Simulation summary

Compound; Space group; Case; Functional; Remark; Result
Br-substituted hydroxylated hexagonal La₂O₃(0001) (rearranged OH termination, 10.0 OH replaced per nm²); -; 1.20 nm² surface cell; HSE06//r²SCAN+rVV10; a rebuilt layer, which a real surface needn't reach; "valence band maximum of the slab's upper half relative to vacuum -7.76 eV; LUMO level of the upper half of the slab relative to vacuum -2.76 eV"
bare C54-phase TiSi₂(001); -; "reaction Ru(dmpd)2 → Ru(dmpd)* + dmpd* (with further changes of bonds; Ru(dmpd)2 = bis(2,4-dimethylpentadienyl)ruthenium), 1.57 nm² supercell"; optB88-vdW//r²SCAN+rVV10; "r2SCAN+rVV10 missed its lab check on barriers; a higher saddle may lie on the way; crowded by its periodic images; includes a rearrangement of the surface; other bonds change too; the adsorbed molecule has a nearly broken bond; the saddle may be that of another motion; the slab has a lower form"; activation barrier from the adsorbed state 1.65 eV
the reaction MoO2F2* + AlH3* → AlH3F* + MoO2F* on Mo(110); -; -; harmonic transition-state theory on RPBE//rev-vdW-DF2; "a much lower path may exist; DFT didn't follow the whole path; a reactant or product has no intact minimum"; "log₁₀(k1/s⁻¹), forward step, per site with θ = 1 for each adsorbed reactant, T = 200 °C -3.5; log₁₀(k1/s⁻¹), forward step, per site with θ = 1 for each adsorbed reactant, T = 300 °C -0.7; log₁₀(k1/s⁻¹), forward step, per site with θ = 1 for each adsorbed reactant, T = 400 °C 1.2"
bare W(110) surface; -; ordered monolayer of the phosphonic acid C12H27O3P (R-PO(OH)2 → RPO3* + H2, R = dodecyl); rev-vdW-DF2; this kind of calculation missed its lab check; optimal packing density among 3.54, 4.04 and 4.72 (lowest energy per molecule) 4.72 molecules/nm²
dimerized Ge(100) slab (2×1 reconstruction, one terminal H per dimer atom); -; band of the Ge-H stretch of GeH bonded to three Ge (2 modes per cell) at the reacting site before the step Ge-H* + HfCl4 → Ge-HfCl3* + HCl, cell area 1.3 nm²; rev-vdW-DF2; -; intensity-weighted mean harmonic frequency 1965 cm⁻¹
the aqueous cleavage of the Si-O bond of SiF3-OSi(NH2)3 (a cluster model of silicon oxynitride) by HF2⁻; -; 3 further explicit waters, etchant at 1 mol/L, associative path; LC-ωPBE-D3(BJ)/SMD//B3LYP-D4; this method missed its lab check; "Gibbs energy of the seventh transition state relative to the separated reactants (Si-O breaks, 25 °C) -3.7 kJ/mol; relative free energy of the product complex (PC) at 25 °C, with the sum of the isolated reactants set to zero -53.1 kJ/mol"
gas-phase dissociation CoCp(CNMe) → CoCp + CNMe; -; CNMe: methyl isocyanide; r²SCAN-D4//ωB97X-D3(BJ); not checked against measurements; BDE(0 K) 2.53 eV
gaseous AlCl(NH2)2⁺; -; doublet, cation of: diamidochloroaluminium; ωB97X-D3(BJ); -; "Hirshfeld charge of the aluminum atom 0.73 e; Hirshfeld charge of the chlorine atom -0.10 e; lowest Hirshfeld charge on a single amido ligand -0.04 e; highest net Hirshfeld charge of any amide (NH2) ligand 0.41 e; Hirshfeld spin density on Al 0.03; Hirshfeld spin density on Cl 0.00"
HfN; Fm3̄m, cubic; randomly distributed Al_Hf substitutional defects, 12% of Hf sites, equivalent to 5.8 per 100 total lattice sites, no thermal vibrations, isotropic average; LDA + Kubo-Greenwood on PBEsol geometries; not checked against measurements; "residual resistivity ρ0 25.3 μΩ·cm; residual electrical resistivity normalized by defect concentration 4.4 μΩ cm per % of sites"
ordered Hf₀.₅Zr₀.₅O₂; Pc, monoclinic; oxygen-site vacancy, 2Hf+1Zr-coordinated O site (mean 2.11 Å), net spin polarization 0 μB in the +2 charge state and 1 μB in the +1 charge state; HISS; "the host also self-traps holes; such values missed their lab check"; "Eem^vert (h⁺ capture, initial q = +1) 3.12 eV; vertical photoionisation energy for hole release from charge state +2 5.66 eV"
amorphous Al₂O₃ film surface with an areal OH density of 7.2/nm²; -; reaction OH* + OctPO3H2 → C8H18O3P* + H2O (OctPO3H2 = octylphosphonic acid), 2.22 nm² slab cell, gas phase at 10 Pa; transition-state theory on rev-vdW-DF2//r²SCAN+rVV10; "this method missed its lab check on sticking probabilities; no saddle was found; one patch of a glass that a learned potential made; the path is probably at a poor site; the slab has a lower form; with estimated vibrations"; base-10 logarithm of the reactive sticking coefficient, 250 °C 0.0
homogeneous gas reaction OsO₄ + HCl → OsO₃(OH)Cl (addition route); -; -; ωB97X-D3(BJ); -; "Os partial charge in the first reactant (Hirshfeld scheme) 0.97 e; second reactant's reacting H–Cl bond length 1.28 angstrom; second-reactant Mayer bond order for the H–Cl bond that undergoes reaction 0.99"